Calculated properties

Formula	Case	Theory	Remark	⁶⁷Zn quadrupole coupling C_Q (eQV_zz/h) [MHz]	EFG tensor asymmetry
amorphous InGaZnO4 of low density (5.53 g/cm³)	Zn atom (bonded to 4 O at 1.91 to 2.09 Å), defect-free, quenched sample 3	DFT-r2SCAN	such values missed their lab check; a learned potential made the glass; the sign means little, as η is near 1	28.0	0.97